First-principles data

When a Zn atom (bonded to 4 O at 1.90 to 2.01 Å) in InGaZnO4 in the amorphous state (defect-free, quenched sample 8) is calculated with HSE06 on r2SCAN geometries (remark: such values missed their lab check; a learned potential made the glass), the quadrupole coupling C_Q of ⁶⁷Zn is -13.3 MHz.
We ran r2SCAN on a Zn atom (bonded to 4 O; 2.51 Å from the defect) at an O vacancy holding one H (charge -1; as H on metal; the missing O was bonded to 4 Zn; nearest metals Zn at 1.5 Å, Zn at 1.7 Å, In at 2.1 Å, Zn at 2.7 Å and Zn at 3.3 Å) in a-In–Ga–Zn–O with cation ratio In:Ga:Zn = 1:1:4 (remark: such values missed their lab check; a learned potential made the glass; it may ionize in a larger cell; metals trap two of the electrons, and in HSE06 such forms are almost never as stable as charge +1) and found that its quadrupole coupling C_Q of ⁶⁷Zn is 21.8 MHz and its field-gradient asymmetry η is 0.84.
When a Zn atom (bonded to 4 O; 2.74 Å from the defect) at interstitial H (charge -1; as H on metal; nearest metals Zn at 1.6 Å, Zn at 1.7 Å, In at 2.7 Å, Zn at 2.7 Å and In at 2.8 Å) in amorphous In-Zn-O with In:Zn = 1:3 is calculated with HSE06 on r2SCAN geometries (remark: such values missed their lab check; a learned potential made the glass; usually not the lowest form at this charge; the sign means little, as η is near 1), the quadrupole coupling C_Q of ⁶⁷Zn is 27.3 MHz.